PtIn4 (space group P4/nbm), (101) surface, 4.3 Å film
functional: v2-sregTM
remark: doubtful
DOS near E_F (about ±0.2 eV): 0.495 states/eV per atom

BaZn2Ga6 (space group P4/mmm), neutral H interstitial, 36-atom cell
functional: HSEsol
DOS near E_F (about ±0.4 eV): 0.278 states/eV per atom

ordered VSnS2.5Se1.5 (space group #8)
functional: r2SCAN+D3(BJ)
magnetization M: 0.17 μ_B/atom

HfO6Pb2Ru(100) slab (space group #87), 8.5 Å thick film
functional: DFT (r2SCAN)
magnetization M: 0.20 μ_B/atom

AgCa2 (space group #62), neutral Ca self-interstitial, 24-atom cell, Ca-rich growth conditions
functional: optPBE-vdW
remark: doubtful: it includes the strain energy of another functional's geometry
formation enthalpy: 1.48 eV

Au2CaMg(110) slab (space group #123), 9.7 Å thick film
functional: DFT (PBEsol)
remark: doubtful
DOS near E_F (about ±0.2 eV): 0.381 states/eV per atom

Fe2IrZr3(110) slab (space group #123), 4.5 Å thick film
functional: hybrid DFT (HSE06)
calculated band gap: 0.00 eV

FePdNi4 (space group C2/m)
functional: DFT (LDA)
magnetization M: 0.92 μ_B/atom